We ran DFT-PBEsol on diffusion of the Al vacancy along the Σ3 (112)[1-10] symmetric tilt grain boundary in CsCl-type RuAl (remark: not checked against measurements) and found that its diffusion barrier along [1-10] is 3.06 eV.
We ran RPBE on r2SCAN geometries on Co hopping between interstitial positions in WSi2 (I4/mmm, no. 139) (remark: not checked against measurements) and found that its diffusion barrier along [001] is 3.72 eV and its upper-bound activation energy for migration in three dimensions is 3.78 eV.
When a single vacancy at the (311) surface of face-centered cubic rhodium (ideal bulk termination) is calculated with DFT-PBEsol (remark: the same calculation in r2SCAN missed its lab check on pure metals' adatoms), the diffusion barrier Em along [0-11] is 1.35 eV, the diffusion activation energy (formation + migration) along [0-11] is 1.87 eV, the Em (⊥ [0-11]) is 1.73 eV and the activation energy Q for diffusion across the [0-11] direction, including formation and migration is 2.25 eV.
When K hopping between interstitial positions in α-quartz SiO2 (P3221, no. 154) (path: the lowest for long-range travel along one line, charge +1) is calculated with DFT-HSE06 (remark: not checked against measurements), the migration barrier is 0.02 eV.
We ran DFT-PBEsol on the Al vacancy on Al/Sc-terminated C15 Al2Sc(110) (unreconstructed, termination with the lowest surface energy) (remark: the same calculation in r2SCAN missed its lab check on pure metals' adatoms; its lowest form is Al vacancy plus Al on Sc's site plus Sc on Al's site; this ideal face wouldn't be stable in equilibrium) and found that its diffusion barrier Em along [-110] is 0.71 eV, its sum of formation and migration energies for diffusion along [-110], stoichiometric composition at 300 °C is 1.65 eV, its height of the saddle point above the unreconstructed defect for motion along [-110] is 0.70 eV, its Em (⊥ [-110]) is 2.08 eV, its diffusion activation energy normal to [-110], including the defect formation energy, for the stoichiometric crystal at 300 °C is 3.02 eV and its ETS − E(unreconstructed defect) for migration across [-110] is 2.08 eV.
We ran RPBE+D4 on diffusion of the Ti self-interstitial in bulk C54 TiSi2 (remark: the same calculation in r2SCAN missed its lab check; a path might leave an antisite behind) and found that its migration energy is 1.14 eV.
When Cu hopping between interstitial positions in sinoite (Si2N2O) (path: the lowest for long-range travel along one line, charge +1) is calculated with DFT-HSE06 (remark: not checked against measurements), the migration barrier is 0.24 eV, the ΔVm (> 0 if the migration barrier rises under compression) is 6.2 Å³, the slope of migration energy vs. tensile biaxial strain in the (001) plane is -97 meV/% and the strain sensitivity of the diffusion (migration) barrier, ∂Em/∂ε, uniaxial stress along [100], tension positive is -4 meV/%.
When Sn migration by the interstitial mechanism in β-Si3N4 (P63/m) (path: the lowest for long-range travel along one line, charge 0) is calculated with DFT-HSE06 (remark: not checked against measurements), the migration barrier is 0.08 eV, the ΔVm (> 0 if the migration barrier rises under compression) is -0.4 Å³, the slope of migration energy vs. tensile biaxial strain in the (001) plane is -7 meV/% and the strain sensitivity of the diffusion (migration) barrier, ∂Em/∂ε, uniaxial stress along [100], tension positive is -2 meV/%.
We ran DFT-HSE06 on Ca migration by the interstitial mechanism in HfZrO4 (Pc) (an ordered alloy, path: the lowest for long-range travel along one line, charge +2) (remark: depends on the cell's size; not checked against measurements) and found that its migration barrier is 2.22 eV.
We ran DFT-PBEsol on Si_Pt-V_Pt pair in Pt2Si (I4/mmm, no. 139) (remark: the same calculation in r2SCAN missed its lab check on diffusion in compounds; a lower path may exist) and found that its migration barrier in the basal plane is 0.89 eV, its activation enthalpy of diffusion perpendicular to c, ΔHf + ΔHm, at stoichiometry and 300 °C is 4.53 eV, its migration barrier along c is 1.20 eV and its c-axis diffusion activation energy Q, E_f + Em, stoichiometric composition at 300 °C is 4.85 eV.
When Ru hopping between interstitial positions in Ti2CN (I41/amd, no. 141) (alloy with an ordered atomic arrangement) is calculated with DFT-r2SCAN (remark: not checked against measurements), the diffusion barrier along [100] is 0.79 eV, the 3D migration barrier is 0.98 eV and the highest saddle-point energy along the Ru diffusion path relative to bulk Ru is 9.68 eV.
When diffusion of the Al self-interstitial along the coincidence interface of NiAl(110) with Si-terminated 3C-SiC(111) (10:14 lattice match, 10.9° rotation, strains of 1.4% and -0.6% in SiC) is calculated with DFT-r2SCAN (remark: this method missed its lab check; an idealized interface; the defect's lowest form includes an antisite, and might come apart; a path might leave an antisite behind), the diffusion barrier along [1-10] is 1.42 eV.
When the homoepitaxial Ir adatom on fcc Ir(331) (ideal bulk termination) is calculated with RPBE (remark: the same calculation in r2SCAN missed its lab check), the diffusion barrier Em along [-110] is 1.02 eV, the diffusion activation energy (formation + migration) along [-110] is 1.75 eV, the Em (⊥ [-110]) is 1.40 eV and the activation energy Q for diffusion across the [-110] direction, including formation and migration is 2.14 eV.
We ran RPBE on diffusion of the Cu vacancy along the coincidence interface of Al-terminated θ-CuAl2(001) with O-terminated α-quartz SiO2(0001) (3:5 lattice match, 15° rotation, strains of 3.5% and -0.4% in SiO2) (remark: the same calculation in r2SCAN missed its lab check; an idealized interface) and found that its diffusion barrier along [010] is 1.63 eV, its diffusion barrier along [-100] is 1.63 eV, its lowest-direction migration energy relative to bulk is 0.96 eV and its migration barrier in the easiest direction minus the bulk's, plus the segregation energy is 0.02 eV.
When Si_Zr-V_Zr pair in ZrSi (Cmcm, no. 63) is calculated with DFT-PBEsol (remark: the same calculation in r2SCAN missed its lab check on diffusion in compounds; a lower path may exist), the activation energy for migration along [100] is 2.71 eV, the diffusion activation energy Q along the a axis, defect formation plus migration, stoichiometric composition at 300 °C is 7.93 eV, the migration energy along a, referenced to the lowest-energy metastable state on the migration path is 2.63 eV, the activation energy for migration along [010] is 3.29 eV, the total diffusion barrier along the b axis including defect formation, at stoichiometry and 300 °C is 8.52 eV and the diffusion barrier along [010] with the lowest metastable state along the pathway as the energy zero is 3.22 eV.
When Cu migration by the interstitial mechanism in alpha-Al2O3 (R-3c) (path: the lowest for long-range travel, charge +2) is calculated with DFT-HSE06 (remark: not checked against measurements), the migration barrier is 2.11 eV and the ΔVm (> 0 if the migration barrier rises under compression) is 4.8 Å³.
When Mo diffusion by exchange with a vacancy in HfN (Fm-3m, no. 225) (substituting for Hf, as a complex with a vacant Hf site) is calculated with PBEsol on r2SCAN geometries (remark: not checked against measurements; activation energies built on it missed their lab check), the 3D migration barrier is 4.54 eV and the highest saddle-point energy for solute jumps, relative to the most stable solute–vacancy pair is 4.54 eV.
We ran DFT-r2SCAN on the Si vacancy on Ni/Si-terminated MnP-type NiSi(010) (ideal cut) (remark: this method missed its lab check on pure metals' adatoms; its lowest form is 2 × Si vacancy plus Si on Ni's site plus Ni adatom; a lower form of the defect may exist; this ideal face wouldn't be stable in equilibrium) and found that its diffusion barrier Em along [100] is 0.95 eV, its sum of formation and migration energies for diffusion along [100], stoichiometric composition at 300 °C is 1.64 eV, its height of the saddle point above the unreconstructed defect for motion along [100] is 0.57 eV, its Em (⊥ [100]) is 1.16 eV, its diffusion activation energy normal to [100], including the defect formation energy, for the stoichiometric crystal at 300 °C is 1.85 eV and its ETS − E(unreconstructed defect) for migration across [100] is 0.78 eV.
When Ru hopping between interstitial positions in Ta2N (P-31m, no. 162) is calculated with optB86b-vdW on r2SCAN geometries (remark: not checked against measurements; a lower, disordered structure isn't counted), the Em in the (001) plane is 0.65 eV, the 3D migration barrier is 1.53 eV and the highest saddle-point energy along the Ru diffusion path relative to bulk Ru is 7.18 eV.
We ran DFT-r2SCAN on the Al vacancy on Al/Ru-terminated Os2Al3-type Ru2Al3(110) (ideal cut) (remark: this method missed its lab check on pure metals' adatoms; its lowest form is Ru vacancy plus Ru on Al's site; this ideal face wouldn't be stable in equilibrium; uses lower magnetic states in which it wasn't relaxed) and found that its diffusion barrier Em along [-110] is 0.66 eV, its sum of formation and migration energies for diffusion along [-110], stoichiometric composition at 300 °C is 2.48 eV, its barrier height for diffusion in the [-110] direction (lowest metastable state on the path taken as zero) is 0.45 eV, its Em (⊥ [-110]) is 1.55 eV, its diffusion activation energy normal to [-110], including the defect formation energy, for the stoichiometric crystal at 300 °C is 3.37 eV and its diffusion barrier across [-110] measured from the lowest-energy metastable state on the pathway is 1.34 eV.
When the Si vacancy on Si-terminated W5Si3-type W5Si3(110) (ideal cut) is calculated with DFT-PBEsol (remark: the same calculation in r2SCAN missed its lab check on pure metals' adatoms; a lower path may exist; another, rearranged cut of this plane is lower), the Em (⊥ [001]) is 2.36 eV and the diffusion activation energy normal to [001], including the defect formation energy, for the stoichiometric crystal at 300 °C is 2.79 eV.
When vacancy-mediated Zn diffusion on the Ti sublattice in hexagonal close-packed Ti (path: the lowest for long-range travel within one plane) is calculated with RPBE, the migration barrier is 0.72 eV.
We ran DFT-r2SCAN on the Al vacancy on Al/Nb-terminated D022 Al3Nb(112) (ideal cut) (remark: this method missed its lab check on pure metals' adatoms; its lowest form is Nb vacancy plus Nb on Al's site; uses lower magnetic states in which it wasn't relaxed) and found that its diffusion barrier Em along [11-1] is 1.73 eV, its sum of formation and migration energies for diffusion along [11-1], stoichiometric composition at 300 °C is 3.26 eV, its barrier height for diffusion in the [11-1] direction (lowest metastable state on the path taken as zero) is 1.27 eV, its Em (⊥ [11-1]) is 1.29 eV, its diffusion activation energy normal to [11-1], including the defect formation energy, for the stoichiometric crystal at 300 °C is 2.81 eV and its diffusion barrier across [11-1] measured from the lowest-energy metastable state on the pathway is 0.83 eV.
When W migration by the vacancy mechanism in Nb (Im-3m) (on Nb's site, paired with a vacancy of Nb) is calculated with optB86b-vdW on r2SCAN geometries (remark: not checked against measurements), the 3D migration barrier is 1.38 eV, the highest saddle-point energy for solute jumps, relative to the most stable solute–vacancy pair is 1.38 eV and the solute–vacancy binding energy (positive = attractive) is 0.08 eV.